Simulation summary

When thermal ALD of PtSi on Si-terminated PtSi(011) (axes b < a < c) from Pt(MeCp)(CH3)3, then SiH3Cl (doses: 10 Pa for 2 s then 100 Pa for 10 s, with 5 s purges) is calculated with a mean-field microkinetic model on RPBE//rev-vdW-DF2 (worse than guessing on published processes) (remark: this model missed its lab check; growth from the precursor alone may be false; the model has no sink for the precursor's carbon, so any that stays limits growth; saturation is unsure, as dense layers rebuild the surface; no growth of PtSi; that may be false, as this functional puts deposition too far uphill), the net areal density of Pt atoms added per cycle at 100 °C is 0.00 atoms/nm², the net areal density of Si atoms added per cycle at 100 °C is 0.00 atoms/nm², the net areal density of Pt atoms added per cycle at 200 °C is 0.00 atoms/nm², the net areal density of Si atoms added per cycle at 200 °C is 0.00 atoms/nm², the net areal density of Pt atoms added per cycle at 300 °C is 0.00 atoms/nm² and the net areal density of Si atoms added per cycle at 300 °C is 0.00 atoms/nm².